Simulation summary

TaNiPdAu (space group F222) by HSE06 hybrid DFT => density of states N(E) averaged over approximately E_F ± 0.4 eV 0.536 states/eV per atom, Voigt–Reuss–Hill shear modulus 56.42 GPa, Young's modulus (Voigt–Reuss–Hill average) 156.1 GPa, mixing energy relative to TaPd2Au and TaNi2Au in the I4/mmm structure 36.76 meV per atom, ν_H 0.383, longitudinal acoustic velocity (polycrystalline average) 4.421 km s⁻¹
platinum germanide (Pt3Ge2) (space group No. 63), Zr incorporated on the Pt sublattice (10-fold site), 1 in every 18 substituted by r2SCAN meta-GGA => density of states N(E) averaged over approximately E_F ± 0.4 eV 0.360 states/eV per atom
Nb6CP2 (space group No. 12), vanadium incorporated on the Nb sublattice (14-fold site), 1 in every 18 substituted by rMS-RPBEl => density of states N(E) averaged over approximately E_F ± 0.4 eV 0.463 states/eV per atom
Ba3Sr2Sb3 (space group P63/mcm) by r2SCAN+SOC => density of states N(E) averaged over approximately E_F ± 0.4 eV 0.375 states/eV per atom
calcium platinum nickel germanide (Ca2Pt4NiGe3) (space group No. 115) by r2SCAN meta-GGA => density of states N(E) averaged over approximately E_F ± 0.4 eV 0.609 states/eV per atom
palladium indium antimonide (Pd6InSb) (space group No. 187), neutral Pd vacancy (site 1 of 2), 24-atom simulation cell by rev-vdW-DF2 => density of states N(E) averaged over approximately E_F ± 0.4 eV 0.463 states/eV per atom
intermetallic NbMoSn4 (space group No. 140), Bi incorporated on the Sn sublattice, 1 in every 16 substituted by r2SCAN+SOC => density of states N(E) averaged over approximately E_F ± 0.4 eV 0.557 states/eV per atom
barium lanthanum tantalum oxide (Ba3LaTa2O9) (space group No. 164), Sb incorporated on the Ta sublattice, 1 in every 6 substituted by r2SCAN-L (remark: doubtful: the average over energy may be far from the value at the Fermi level itself, and can even change the other way) => density of states N(E) averaged over approximately E_F ± 0.4 eV 0.158 states/eV per atom
CuAl2-type Cr2B, Co incorporated on the Cr sublattice, 1 in every 16 substituted by HSE06 hybrid DFT => density of states N(E) averaged over approximately E_F ± 0.4 eV 0.404 states/eV per atom
Nb5V2CN6 (space group No. 156), P incorporated on the N sublattice (site 2 of 6), with 5.56% phosphorus by DFT (PBEsol) => density of states N(E) averaged over approximately E_F ± 0.4 eV 0.325 states/eV per atom
GaBPSb (space group No. 8), Si incorporated on the Sb sublattice (site 3 of 3), 1 in every 6 substituted by DFT (PBEsol) => density of states N(E) averaged over approximately E_F ± 0.4 eV 0.084 states/eV per atom
Zr2Nb2Pd (space group I4/mmm) by rSCAN => density of states N(E) averaged over approximately E_F ± 0.4 eV 0.867 states/eV per atom
titanium tungsten niobium selenide (TiW2NbSe8) (space group No. 187), Ta incorporated on the W sublattice, 1 in every 8 substituted by rVV10 => density of states N(E) averaged over approximately E_F ± 0.4 eV 0.472 states/eV per atom
intermetallic Pd12Ag3Ga (space group No. 123), Pt incorporated on the Ag sublattice (site 1 of 2), 1 in every 6 substituted by optPBE-vdW => density of states N(E) averaged over approximately E_F ± 0.4 eV 1.086 states/eV per atom
ZrWMo2S8 (space group P-6m2), Cr substituting for Mo, 1 in 6 by r2SCAN+rVV10 => density of states N(E) averaged over approximately E_F ± 0.4 eV 0.144 states/eV per atom
YPdSn (space group P31m), neutral Pd-on-Y antisite, 27-atom cell by HISS => density of states N(E) averaged over approximately E_F ± 0.4 eV 0.383 states/eV per atom
intermetallic Sr6ZnIn (space group No. 12), neutral H in an interstitial position, 32-atom simulation cell by r2SCAN meta-GGA (remark: doubtful: the average over energy may be far from the value at the Fermi level itself, and can even change the other way) => density of states N(E) averaged over approximately E_F ± 0.4 eV 0.839 states/eV per atom
NbMoSi (space group P-62m), Mn substituting for Mo, 16.7% Mn by HISS => density of states N(E) averaged over approximately E_F ± 0.4 eV 0.225 states/eV per atom
uranium rhenium boride (UReB3) (space group No. 194), Sc incorporated on the U sublattice, 1 in every 12 substituted by DFT (PBEsol) (remark: doubtful) => density of states N(E) averaged over approximately E_F ± 0.4 eV 0.640 states/eV per atom
beta-MoGe2 (space group No. 139), Ni incorporated on the Ge sublattice, 1 in every 18 substituted by DFT (PBEsol) => density of states N(E) averaged over approximately E_F ± 0.4 eV 0.420 states/eV per atom
TaV2Pt (space group Ama2) by r2SCAN meta-GGA => density of states N(E) averaged over approximately E_F ± 0.4 eV 1.118 states/eV per atom, mixing energy relative to V3Pt and Ta3Pt in the Pm-3n structure 29.37 meV per atom
intermetallic Ta5Rh (space group No. 123), Mn incorporated on the Ta sublattice (site 2 of 3), 1 in every 20 substituted by DFT (PBEsol) => density of states N(E) averaged over approximately E_F ± 0.4 eV 0.876 states/eV per atom, spin polarization near the Fermi level 5.28 %, total spin magnetic moment of the cell 2.624 Bohr magnetons, maximum spin magnetic moment on a single atom 2.647 Bohr magnetons
In5N2As2Sb (space group Cm), neutral N vacancy (site 1 of 2), 30-atom cell by DFT-LDA => density of states N(E) averaged over approximately E_F ± 0.4 eV 0.248 states/eV per atom
iron lead germanide (Fe3Pb2Ge) (space group No. 187) by r2SCAN meta-GGA => density of states N(E) averaged over approximately E_F ± 0.4 eV 0.505 states/eV per atom, spin polarization near the Fermi level -9.71 %, maximum spin magnetic moment on a single atom 2.496 Bohr magnetons